First-principles data

Hf3CN2 in P21/m was studied in DFT-PBEsol, where its energy of formation equals -1.7 eV/atom.
cubic BAs in F-43m was studied in LAK (remark: doubtful: it includes the strain energy of another functional's geometry), where its energy of formation equals -0.1 eV/atom.